Calculated properties

r2SCAN run on ScGaSi2O7 [C2] (remark: doubtful: the cell and its end members may not have kept one structure) finished: enthalpy of mixing ΔH_mix from the C2/m end members Sc2Si2O7 and Ga2Si2O7 = 5.262 meV/atom